Calculated properties

r2SCAN+rVV10 predicts that Sc2SbTe (space group P63/mmc) has a density of 5.54 g/cm³, a cohesive energy of 4.68 eV/atom and a states at Fermi level of 0.574 per eV per atom.

DFT (r2SCAN) predicts that ZnZr3B (space group #63) has a density of 6.27 g/cm³, an energy above competing phases of 77 meV/atom, a cohesive energy of 5.31 eV/atom and a states at Fermi level of 0.66 per eV per atom.

DFT (r2SCAN) gives V2MnTeO7 (space group #2) a density of 4.62 g/cm³, an energy above competing phases of 18 meV/atom and a cohesive energy of 5.30 eV/atom.

r2SCAN+U gives CoCaF6 (space group #148) a density of 3.37 g/cm³ and an energy above competing phases of -31 meV/atom.

DFT (r2SCAN) predicts that MgNiGe2O6 (space group C2/c) has a density of 4.99 g/cm³, an energy above competing phases of 21 meV/atom and a cohesive energy of 5.05 eV/atom.

r2SCAN+rVV10 predicts that Zn3HgTe4 (space group #31) has a density of 6.36 g/cm³, an energy above competing phases of 9 meV/atom and a cohesive energy of 2.41 eV/atom.

vdW-DF-cx predicts that GeSbTe3 (space group #148) has a density of 6.08 g/cm³, an energy above competing phases of 29 meV/atom and a states at Fermi level of 0.01 per eV per atom.

DFT (r2SCAN) gives AuHf2 (space group #139) a density of 15.11 g/cm³, an energy above competing phases of -67 meV/atom, a cohesive energy of 5.84 eV/atom and a states at Fermi level of 0.28 per eV per atom.

DFT (r2SCAN) gives MoHf2Ge2 (space group #127) a density of 11.45 g/cm³, an energy above competing phases of -2 meV/atom, a cohesive energy of 5.89 eV/atom and a states at Fermi level of 0.27 per eV per atom.

DFT (r2SCAN) gives FeNb8 (space group #69) a density of 8.62 g/cm³, an energy above competing phases of 74 meV/atom, a cohesive energy of 6.14 eV/atom and a states at Fermi level of 1.00 per eV per atom.

DFT (r2SCAN) gives Heusler FeCo2Ge (space group #225) a density of 8.83 g/cm³, an energy above competing phases of -23 meV/atom, a cohesive energy of 4.69 eV/atom and a states at Fermi level of 0.15 per eV per atom.

DFT (r2SCAN) gives In3Zr2Sc3 (space group #193) a density of 5.78 g/cm³, an energy above competing phases of 67 meV/atom, a cohesive energy of 4.22 eV/atom and a states at Fermi level of 1.15 per eV per atom.